Computed values

PBEsol on HSE06 bands + spin-orbit coupling gives InAl2P2As in No. 119 a μh (⊥ c, 300 K) of 237.6 cm2/V·s, a 300 K hole mobility along the crystallographic c axis of 180.2 cm2/V·s, a μh (strain-plane average, 300 K) of 208.9 cm2/V·s and a μh,⊥ (⊥ to strained plane, T = 300 K) of 237.6 cm2/V·s.
PBEsol on HSE06 bands + spin-orbit coupling gives In2BP3 in I-4m2 a μh (⊥ c, 300 K) of 276.3 cm2/V·s, a 300 K hole mobility along the crystallographic c axis of 278.4 cm2/V·s, a μh (strain-plane average, 300 K) of 276.3 cm2/V·s and a μh,⊥ (⊥ to strained plane, T = 300 K) of 278.4 cm2/V·s.
PBEsol on HSE06 bands + spin-orbit coupling gives MgZn2S3 in No. 156 a μh (⊥ c, 300 K) of 29.12 cm2/V·s, a 300 K hole mobility along the crystallographic c axis of 6.859 cm2/V·s, a μh (strain-plane average, 300 K) of 29.12 cm2/V·s and a μh,⊥ (⊥ to strained plane, T = 300 K) of 6.859 cm2/V·s.
PBEsol on HSE06 bands + spin-orbit coupling gives Te2Se in No. 160 a μh (⊥ c, 300 K) of 75.50 cm2/V·s, a 300 K hole mobility along the crystallographic c axis of 77.22 cm2/V·s, a μh (strain-plane average, 300 K) of 75.50 cm2/V·s and a μh,⊥ (⊥ to strained plane, T = 300 K) of 77.22 cm2/V·s.